DFT results

We ran r²SCAN on tetragonal HfTaMo in I4mm, tetragonal and found that its colour parameter L* is 78, its CIELAB red-green coordinate a* is 0.00, its CIELAB b* is 1 and its C*_ab is 1.
When triclinic C₁₆H₁₆N₄O₆S₂ in P1̄, triclinic is calculated with r2SCAN+rVV10 shifted to the HSE06 gap, the refractive index n (λ → ∞) is 1.78, the clamped-ion dielectric permittivity ε(∞) is 3.19, the n(589 nm) is 1.84, the birefringence in the long-wavelength limit is 0.212, the birefringence at 589 nm is 0.252 and the Abbe's number is 19.
When orthorhombic TiIr₅ in Cmmm, orthorhombic is calculated with r²SCAN, the real part ε_1 of the complex permittivity for 633 nm light is -4.7 and the Im(ε) at 633 nm is 41.
We ran r²SCAN on Sc4Rh2PtGa in R-3m and found that its Drude plasma energy ħΩ_p is 4.96 eV, its Fermi-surface rms average of v_F is 6.00 ×10⁵ m/s, its figure of merit ρ_0λ is 12.7 ×10⁻¹⁶ Ω m², its ħω_p,min is 4.92 eV, its largest intraband plasma frequency is 5.03 eV and its resistivity scaling figure of merit ρλ for the best axis is 12.2 ×10⁻¹⁶ Ω m².